First-principles data

ZrSeTe (P21/m, monoclinic), nanosheet, 1 layer
functional: r2SCAN+D3(BJ)
cleaving energy: 0.33 J m⁻²

titanium dibromide (C2/m, monoclinic), nanosheet, 4 layers
functional: r2SCAN+D3(BJ)
cleaving energy: 0.31 J m⁻²

Sb2SeTe2 (P-1, triclinic), nanosheet, 1 layer
functional: HSE06+D3
cleaving energy: 0.25 J m⁻²

YbOBr (P4/nmm), sheet, 2 layers
functional: vdW-DF2
cleaving energy: 0.24 J m⁻²